DFT results

[DFT (PBEsol)] Co3Ag2Cu2 [R3m], (11-20) surface, 5.2 Å film: net magnetization = 0.74 μB/atom
[vdW-DF2] Pb4CdS5 [Immm], (100) surface, 6.1 Å film: calculated E_g = 0.00 eV
[rVV10] ThNAt [P4/nmm], sheet, 1 monolayer: calculated minimum direct energy gap = 2.610 eV
[vdW-DF2] hafnium tantalum selenide (Hf₂TaSe₆), neutral vacant Se site (VSe) in a sheet, 36 atoms per supercell, pure elements as reference (remark: doubtful: it includes the strain energy of another functional's geometry): ΔE_f = 2.45 eV
[DFT-LDA] At, sheet: electron affinity χ = 5.64 eV
[TM] Zr₂Hf₂S₆TeSe [Cm] (remark: doubtful: it includes the strain energy of another functional's geometry): formation energy referenced to the Cm phases of ZrHfS₃Se and ZrHfS₃Te = -0.736 meV per atom
[DFT (PBEsol)] intermetallic Nb₂PtPd₉ [P4/mmm], neutral Pt on the Pd site (PtPd) (site 3 of 4), 24-atom simulation cell: DOS within ~0.4 eV of E_F = 0.525 states/eV per atom
[r2SCAN meta-GGA] Hf2CrRh [P4/mmm]: DOS within ~0.2 eV of E_F = 0.524 states/eV per atom, mean Fermi velocity ⟨v_F⟩ = 3.406 10⁵ m/s, near-E_F spin polarization = -50.95 %, largest local magnetic moment (spin contribution) = 1.711 μ_B
[DFT (PBEsol)] intermetallic Fe₅Pd₇ [C2/m], (100) face, 19.8 Å thick layer: calculated E_g = 0.00 eV
[DFT (PBEsol)] In₃Al₃As₄Sb₂ [Cm], Sn replacing In (SnIn) (next to 2 As and 2 Sb), 1 out of 9 (remark: doubtful): substitution energy = 0.56 eV
[HISS] Ta2Nb2Mn [I4/mmm], (101) surface, 12.4 Å film: DOS within ~0.2 eV of E_F = 0.642 states/eV per atom
[DFT (PBEsol)] intermetallic SrPd₄Bi₂ [I4/mcm], neutral Bi on the Pd site (BiPd), 28-atom simulation cell: DOS within ~0.4 eV of E_F = 0.483 states/eV per atom
[HISS] indium aluminum arsenide (In₂Al₃As₅) [Cm], (010) face, 4.1 Å thick layer: calculated minimum direct energy gap = 2.853 eV
[revPBE0] chalcopyrite ZnSnAs₂ [I4̄2d], Mo replacing Zn (MoZn), 1 out of 8: calculated width of the largest electronic gap close to E_F = 0.854 eV, calculated electronic gap between occupied and empty levels = 0.854 eV; vs measured: undoped ZnSnAs2 (chalcopyrite, I-42d): band gap 0.73 eV (300 K)
[DFT (PBEsol)] TaAl6, (101) film, about 8 Å thick ({771} on the underlying cubic axes): lattice parameter a = 2.815 Å, b lattice parameter = 28.79 Å, mean nearest-neighbour distance = 2.742 Å, vertical height h between the lowest and highest atoms = 7.825 Å
[DFT (PBEsol)] CsOsNO₃ [Pnma], (010) face, 7.3 Å thick layer: surface energy per unit area = 0.09 J m⁻²